Calculated properties

Ba1 In3 Sn1 in Imm2, no. 44 by r²SCAN -> states at the Fermi level per eV per atom of its element (Ba 5d) 0.20, states at the Fermi level per eV per atom of its element (In 5s) 0.072, states at the Fermi level per eV per atom of its element (In 5p) 0.19, states at the Fermi level per eV per atom of its element (Sn 5s) 0.031, states at the Fermi level per eV per atom of its element (Sn 5p) 0.15
Ni3PtSi4 in Pmm2 by r²SCAN -> mean interband ε2 from 800 to 2500 nm 24